Simulation summary

## InGaS2 (space group R3m), neutral Ga-on-In antisite, 28-atom cell
PBEsol+D3(BJ) results
calculated widest gap near the Fermi level: 0.868 eV
calculated gap between filled and empty levels: 0.868 eV

## Sn2HfSiO8 (space group Cmmm), substitutional P on the O site (P_O) (next to 1 Si), 1 in every 16 substituted
HSE06@PBE results
calculated widest gap near the Fermi level: 1.919 eV
calculated gap between filled and empty levels: 1.919 eV
net spin moment of the cell: 1 μB
largest spin moment on one atom: 0.316 μB